Crystal & Symmetry & Method & Real part of the dielectric constant at a wavelength of 633 nm & Imaginary part of the dielectric function at 633 nm \\
\hline
Ba$_{2}$InO & Cmcm & r2SCAN+rVV10 & 1.9 & 16 \\
Ga3Sn & Cmcm & r²SCAN & -41 & 25 \\
La$_{2}$Au$_{3}$Ge & Pmm2 & r²SCAN & -2.5 & 14 \\
ScS & P6$_{3}$/mmc & r²SCAN & -9.2 & 8.2 \\